We ran B2GP-PLYP-D3(BJ)//ωB97X-D3(BJ) on the gas-phase ion-pair formation e⁻ + PH(NEt2)2 → PH(NEt2)⁻ + NEt2⁺ (rearranged) + e⁻ (remark: not checked against measurements) and found that its 0 K thermochemical limit for the reaction is 7.18 eV.

We ran DFT (r2SCAN) on an In atom (bonded to 5 O; 2.79 Å from the defect) at interstitial H (charge +1; as a hydroxyl; nearest metals Zn at 2.4 Å, Zn at 2.5 Å, In at 2.5 Å, Ga at 2.7 Å and In at 2.7 Å) in amorphous InGaZnO_x (In/Ga/Zn molar ratio 2/1/3) (remark: such values missed their lab check, which had only other elements; a learned potential made the glass; includes a lasting rearrangement of the glass) and found that its ¹¹⁵In C_Q is -218 MHz and its η (EFG) is 0.50.

When a Si dangling bond (backed by two Si and one Ge, a model of the Pb1 centre) with B in place of the Si near the interface of SiO2 on strained Si0.75Ge0.25(001), lattice-matched in-plane to Si (at a depth of 1.0 Å in the Si0.75Ge0.25 from interface 1) is calculated with DFT (r2SCAN) (remark: one site in one model; shallow levels aren't counted), the stable charge state q for EF anywhere in the Si0.75Ge0.25 band gap is 0.00 e.

When a Ni atom (in C10H10Ni; bonded to 8 C) of reacted NiCp2 (turned into C11H13Ni (with CH3 from the slab, on Si)) on TMS-functionalized α-cristobalite SiO2(101) with 2.4 O-TMS and 2.4 OH per nm² (adsorbed at a surface density of 0.61 × 10¹⁴ per cm²) is calculated with r²SCAN on r²SCAN+rVV10 geometries (remark: one of several forms of this termination; other products may be lower), the Bader charge on Ni in the ground state is 0.58 e, the Bader charge on Ni in the core-hole state, including the charge of the hole is 0.65 e and the Bader electron gain ΔN of the adsorbate in response to core ionization (overestimates the transferred charge) is 0.21.

We ran DFT (r2SCAN) on vacancy-mediated antimony diffusion in WC (space group P-6m2, no. 187) (substituting for C, as a complex with a vacant C site) and found that its Bader charge on Sb at the saddle point is -0.29 e, its μ(Sb) at the transition state is 0 μB, its relaxation volume at the saddle point is 20.5 Å^3, its d_min(Sb-C) at the TS is 2.23 angstrom and its d_min(Sb-W) at the TS is 2.34 angstrom.

When the gas-phase abstraction Sc(N(CH3)2)3 + H → Sc(CH3NCH2)(N(CH3)2)2 + H2 is calculated with transition-state theory with Eckart tunneling on PBE0-D3(BJ)//ωB97X-D3(BJ) (remark: not checked against measurements; in ωB97M-V at 300 °C it's limited by collisions, so only an upper bound; overstated, as the saddle lies below the reactants), the log₁₀ of the second-order rate constant (cm³ molecule⁻¹ s⁻¹) in the infinite-pressure limit at 100 °C is -8.7, the log₁₀ of the second-order rate constant (cm³ molecule⁻¹ s⁻¹) in the infinite-pressure limit at 200 °C is -8.6, the log₁₀ of the second-order rate constant (cm³ molecule⁻¹ s⁻¹) in the infinite-pressure limit at 300 °C is -8.6 and the log₁₀ of the second-order rate constant (cm³ molecule⁻¹ s⁻¹) in the infinite-pressure limit at 400 °C is -8.6.

We ran hybrid DFT (HSE06) on interstitial H near the orthorhombic HfO2(100)/amorphous SiO2 interface (distance to interface 1 = 6.4 Å, in a-SiO2, CN(O) = 1 at q = +1, CN(Si) = 1 at q = -1) (remark: one site in one model; a metastable level; the H stays a proton, with its electrons on the stack's own atoms; this method missed its lab check) and found that its (+1/0) charge transition level above the VBM of orthorhombic HfO2 is 4.72 eV, its thermodynamic (+1/0) charge-state transition level below the CB minimum of orthorhombic-phase HfO2 is 1.31 eV, its E(+1/0) − EV, with EV of amorphous SiO2 is 5.18 eV and its EC − Et (+1/0, a-SiO2) is 2.29 eV.

We ran rev-vdW-DF2 on the band of the in-plane vibration of H bonded to three Mo (the lower in wavenumber of 2 such; one mode per cell) at the reacting site before the step C5H5* + H* → CpH (earlier: CpH dissociates at a bond to H) on bare Mo(110) surface (simulation cell of 1.1 nm²) (remark: not checked against measurements) and found that its IIR per cell (E ⊥ surface) is 0.1 km/mol.

We ran r²SCAN ΔSCF on r²SCAN+rVV10 geometries on an O atom (bonded to Ru, and to Al of the surface) of intact adsorbed RuO4 on Al2O3 (amorphous, 7.2 surface F per nm²) (adsorbed at a surface density of 0.90 × 10¹⁴ per cm²) (remark: its lab check passed, but had no case like this; one small patch, and a learned potential made the glass; the surface is metastable, as it has a lower form; less sure, as electrons probably drifted into a level that the hole pulls down) and found that its O 1s binding energy (referenced to the vacuum level of the adsorbate-free surface, calibrated to one measured line) is 539.07 eV, its O 1s BE shift from the substrate signal is 1.35 eV and its final-state contribution to the O 1s core-level shift relative to the substrate peak is -1.33 eV.

We ran PBEsol ΔSCF on r²SCAN+rVV10 geometries on a surface Hf atom (bonded to 6 O, and to F of the adsorbate; 1.0 Å below the adsorbate-free surface's top heavy atom; Hf-O 2.00 to 2.36 Å, Hf-adsorbate F 1.97 Å) beside reacted NF3 (split into NO (with O from the slab, on O) and 3 × F (on Hf)) on hydroxylated monoclinic HfO2(001), with 7.6 bridging OH per nm² (coverage 0.95 per nm²) (remark: its lab check passed, but had no case like this; its calibration, in a metal, may not carry over; other products may be lower; less sure for a transition metal in a compound) and found that its Hf 4f7/2 binding energy (referenced to the vacuum level of the adsorbate-free surface, calibrated to one measured line) is 20.90 eV.

When a freestanding 0.87 nm thick membrane with (111) surface orientation, made of TiSi2 (space group Fddd, no. 70) (cell setting a shortest and c longest, 14 layers thick, Si termination top and bottom with the cut 0.28 Å above the next Si layer, ordered adsorbed N at 4.4 nm⁻² on the top side only, 300 K, current flowing along [10-1]) is calculated with RPBE on rescaled r²SCAN geometries (remark: not checked against measurements), the conductance per unit width in the ballistic limit is 4.00 G₀/nm, the ballistic conductance per unit cross-sectional area is 0.354 ×10¹⁵ S/m², the ballistic conductance per unit area relative to bulk is 0.614 and the σ/σ_bulk (same constant τ) is 0.250.

We ran optB88-vdW//rev-vdW-DF2 on RhCl(CO)2* dissociation into RhCl(CO)* and CO* on Al-precovered Rh(111) (11.9 Al/nm²) (A = 1.01 nm²) (remark: the same calculation in rev-vdW-DF2 missed its lab check on clean surfaces' barriers; the search may have missed a lower arrangement of the layer) and found that its apparent activation barrier, referenced to the gas-phase reactant is -3.55 eV and its transition-state energy relative to that on the clean surface, both referenced to the gas phase is -0.29 eV.

When the etch step (*C)3Si• + CF3I(g) → (*C)3SiI + CF3(g) (the dangling bond taking I from CF3I) on (0001) face of 4H-SiC with one hydrogen atom bonded to every surface silicon atom (in-plane cell area of 0.98 nm²) is calculated with HSE06-D3(BJ)//r²SCAN+rVV10 (remark: on the hexagonally stacked one of this polytype's two terraces), the calculated band gap of the thin slab before the reaction step, including surface states is 2.21 eV, the slab HOMO energy vs. vacuum before the reaction step is -5.64 eV, the lowest unoccupied orbital energy of the initial slab on the absolute vacuum scale is -3.43 eV, the calculated electronic gap of the thin product slab (surface states included, no gas-phase products present) is 3.42 eV, the E_HOMO − E_vac of the slab (after the step, any gaseous product desorbed) is -6.65 eV and the lowest unoccupied orbital energy ε_LUMO of the slab relative to E_vac (post-step, any volatile product removed) is -3.23 eV.

When V-doped Si (Fd-3m, 7.7×10²⁰ cm⁻³, 1.56 at.% substitutional V) (periodic neutral impurities, r2SCAN lattice of the undoped host, spin-orbit coupling neglected) is calculated with LAK on r²SCAN geometries (remark: not checked against measurements), the mean energy of the minority-spin V d level in the conduction band above the valence band edge is 1.82 eV, the bottom of the V d level in the conduction band in the minority-spin channel, referenced to the valence band maximum is 1.24 eV, the upper band edge of the V d level (minority spin) in the CB above the VB edge is 2.70 eV, the occupied fraction of the V d-derived minority-spin level inside the conduction band is 0.0 % and the V projection of the minority-spin V d-like band in the CB is 52 %.

We ran PBE0-D3(BJ)/SMD//B3LYP-D4 on the aqueous oxidation of the Si-Si bond of Si(OH)-Si at a corner of a ten-atom cage cut from silicon and capped with H, as on a (111) face (a cluster model of silicon) by H2O2 with NH3 (3 further explicit waters, etchant at 1 mol/L, its parts already together, multistep oxidation) (remark: this method missed its lab check) and found that its relative Gibbs energy of the pre-reactive complex (25 °C, separated reactants as zero) is 6.8 kJ mol⁻¹, its G(TS1) − G(separated reactants) for Si–O formation at 25 °C is 46.0 kJ mol⁻¹, its ΔG for forming the first intermediate, an adduct, from the separate reactants at 25 °C is 37.2 kJ mol⁻¹, its G_rel of intermediate 2 after bond scission and attachment of a new group to the center (25 °C, reference: separated reactants) is 66.4 kJ mol⁻¹ and its Gibbs energy ΔG of the post-reactive complex relative to the reactants at infinite separation (25 °C) is -466.7 kJ mol⁻¹.

We ran rev-vdW-DF2//r²SCAN+rVV10 on the reaction AsH2C(CH3)3(g) + Cl* → AsHC(CH3)3* + HCl(g) (exchange with a surface group; the molecule's H atom bonds to the surface group's Cl atom, and the rest of the molecule stays on the surface) at a surface Al atom on otherwise clean AlAs(110) (a neighbouring As bears H, 1.36 nm² cell) (remark: not checked against measurements; no saddle was found) and found that its barrier height referenced to the adsorbed state is 2.24 eV.

When an O atom (bonded to 3 In at 2.04 to 2.15 Å) in amorphous InGaZnO_x (In/Ga/Zn molar ratio 10/1/1) (melt-quench model no. 7, without defects) is calculated with r²SCAN with semicore states (remark: such values missed their lab check; a learned potential made the glass), the ¹⁷O quadrupolar coupling constant C_Q is 5.50 MHz.

When an In atom (bonded to 6 O; 3.57 Å from the defect) at interstitial H (charge -1; as H on metal; nearest metals Ga at 1.5 Å, Ga at 2.7 Å, Ga at 2.8 Å, Ga at 2.9 Å and Ga at 3.1 Å) in amorphous ternary oxide containing indium and gallium in a mole ratio of 1 to 5 is calculated with HSE06 on r²SCAN geometries (remark: such values missed their lab check, which had only other elements; a learned potential made the glass; usually not the lowest form at this charge), the ¹¹⁵In C_Q is 290 MHz.

When In on Nb's site at the 1/2⟨111⟩ edge dislocation in Nb (space group Im-3m) (Burgers vector 1/2⟨111⟩, line along ⟨112⟩, glide plane (110), one defect per 8.0 Å of line) is calculated with DFT (PBEsol) (remark: the same calculation in r2SCAN missed its lab check in other metals), the defect–dislocation interaction energy, with attraction counted as positive is 0.13 eV.

We ran r²SCAN ΔSCF on the v(O)–H(i) complex in wurtzite BeO (charge -3, atom: O with 3 Be at 1.52 to 1.57 Å, 2.1 Å from the defect) (remark: such values missed their lab check) and found that its change in oxygen 1s binding energy from its perfect-crystal value is -3.37 eV, its initial-state term of ΔEB(O 1s) (defective minus perfect crystal) is -3.30 eV and its final-state contribution to the O 1s core-level shift relative to the perfect crystal is -0.07 eV.

When the point defect Co(Si) in NiSi2 (space group Fm-3m, no. 225) is calculated with optB86b-vdW on r²SCAN geometries (remark: not checked against measurements), the solution energy of Co relative to bulk Co and bulk Si is -0.18 eV.

We ran DD-PBE0 on r²SCAN geometries on Ni_i in a-SiCN:H ([H] = 21 at.%) (+1 charge state, Fermi level at the middle of the gap, averaged over supercells using the most stable site in each) (remark: not checked against measurements; the glass is a bond-switching model; the guest binds to a flaw of the glass in some cells; the glass settled further in some cells) and found that its solution energy relative to a free Ni atom is -2.57 eV.

We ran rev-vdW-DF2 on solid Cr(C7H5F3)(CO)3 (C7H5F3 has SMILES FC(F)(F)c1ccccc1) (molecular crystal, space group P21/c, 4 formula units per primitive cell) (remark: this method missed its lab check on differences between like compounds; probably too high, as the crystal has no thermal expansion or disorder; a free molecule wasn't fully relaxed; a very soft mode may overstate the entropy and pressure) and found that its molar entropy of sublimation at T = 298 K and p = 1 bar is 225 J/(mol K).

When the HfSi(210) surface reaction SiHCH3* → SiCH3* + H* (Si-terminated slab, cell edges b < c < a) is calculated with rev-vdW-DF2, the d(Si–H) at the transition state for the bond being cleaved is 2.17 angstrom, the modulus of the imaginary harmonic frequency of the transition structure on a rigid slab is 402 cm⁻¹, the q_ads(TS), net Bader charge is -0.65 e and the change in forward activation energy on including zero-point energy is -0.10 eV.

We ran optB88-vdW//rev-vdW-DF2 on SiH3Cl adsorbed on Si-terminated NbSi2(10-12) precovered with 7.8 CH3 per nm² (1.53 nm² cell) (remark: the same calculation in rev-vdW-DF2 missed its lab check on clean surfaces; the surface itself rearranges; the layer rearranges into a higher form than its reference, and a lower one may exist; an adsorbed state may be short-lived; may include a further rebuilding of the surface) and found that its change in adsorption energy relative to the clean surface (positive = weaker binding) is 0.69 eV.

When an ordered monolayer of the alkyne C14H26 (R-C≡CH → RCC* + ½ H2, R = dodecyl) on bare NiAl(110) is calculated with optB88-vdW on rev-vdW-DF2 geometries (remark: not checked against measurements; a small difference, which magnifies errors), the ΔE_rxn per additional molecule for a coverage change from 3.46 to 4.33 nm⁻² (exothermic if negative) is -3.0 eV.

We ran hybrid DFT (HSE06) on the point defect v(Zn) in zinc-blende ZnS (space group F-43m, no. 216) (spin magnetic moments of 0 and 1 μB in charge states 0 and -1, respectively) (remark: one charge is never the lowest (negative U); other motions may carry the capture; one vibration describes it poorly; from an extrapolated curve; such barriers missed their lab check, and real ones can be far lower) and found that its Marcus activation energy for hole capture by the defect in charge state -1 is 0.12 eV.

We ran hybrid DFT (HSE06) on the Ca(Y)–Ca(Y) complex in cubic Y2O3 (charge -1, spin 1/2, on the Y site with 6 O at a mean 2.28 Å and the Y site with 6 O at a mean 2.28 Å, about C1 symmetry, nucleus: O with 3 Y at 2.24 to 2.27 Å and 1 Ca at 2.38 Å, 2.98 Å from the atom with the most spin) (remark: this charge is never the stable one) and found that its smallest-magnitude principal value of the ¹⁷O hyperfine tensor is 1.33 MHz, its intermediate-magnitude principal value of the ¹⁷O hyperfine tensor is 1.38 MHz, its oxygen-17 hyperfine interaction tensor eigenvalue farthest from zero is -18.0 MHz and its core spin-polarisation contribution to A_iso(¹⁷O) is 5.32 MHz.

When a shorted capacitor of tetragonal (P4mm) KNbO3 (001) between Fe(001) electrodes (17 cation planes thick, ending in KO, bcc Fe strained to fit the film, abrupt single-domain model) is calculated with r²SCAN+rVV10 (remark: not checked against measurements; sensitive to the k-mesh; carriers spilled into the film in r2SCAN+rVV10, so barriers and fields reflect a pinned band edge, not the interface), the E⊥ in the film (normal to the film plane, negative if opposing P) is -2.7 MV/cm.

When the N(O)–v(Mg) complex in MgO (charge +1, spin 1, about Cs symmetry, nucleus: O with 5 Mg at 1.98 to 2.07 Å, 2.54 Å from the atom with the most spin, mean of 2 alike) is calculated with r²SCAN on HSE06 geometries (remark: in a test radical the isotropic part was over 25% off the all-electron value), the a_iso(¹⁷O) is -10.8 MHz and the anisotropic part b of the ¹⁷O hyperfine interaction (A∥ = a_iso + 2b) is -5.65 MHz.

When the reaction AlH3(N(CH3)3)* → AlH2(N(CH3)3)* + H* on Al/Co-terminated CoAl(110) precovered with 6.6 CO per nm² (0.91 nm² cell) is calculated with harmonic transition-state theory on r²SCAN+rVV10//rev-vdW-DF2 (remark: the same calculation in rev-vdW-DF2 missed its lab check on clean surfaces' barriers; the saddle has no imaginary mode on a rigid slab; the slab's lower magnetic state isn't used; may be too fast, as any rise to the separated fragments isn't counted), the log10 of the forward rate constant in s⁻¹ at 200 °C is 2.0, the log10 of the forward rate constant in s⁻¹ at 300 °C is 3.9, the log10 of the forward rate constant in s⁻¹ at 400 °C is 5.2 and the log10 of the unblocked reaction probability per gas-surface encounter at 300 °C (no blocking by the layer) is 0.0.

We ran PBEsol ΔSCF on r²SCAN+rVV10 geometries on a Hf atom (bonded to 4 I, and to 3 Co of the surface) of intact adsorbed HfI4 on pristine Co(0001) (adsorbed at a surface density of 1.19 × 10¹⁴ per cm²) (remark: not checked against measurements; about the mean of a spin-split line; less sure for a transition metal in a compound) and found that its work-function-corrected Hf 4f7/2 binding energy shift vs. Hf with 4 bonded I neighbours in HfI4 vapour (Φ of the adsorbate-free surface added) is -2.52 eV.